Simulation summary

La5ZnSe4 (I4/m)
functional: r2SCAN+rVV10
position of the reflectivity dip: 440 nm
reflectivity at the dip: 17 %

CaYS2 (P6_3/mmc, #194)
functional: r²SCAN
colour parameter L*: 49
colour parameter a*: 15
b*: 31
metric chroma C*_ab: 34

SmMnTeO6 (Cc, #9)
functional: HSE06
remark: 4f levels left out
calculated E_g (direct): 3.03 eV
calculated band gap with SOC: 2.89 eV

TlSi3As3 (Pbam, #55)
functional: r2SCAN+rVV10
enthalpy of formation: -0.10 eV/atom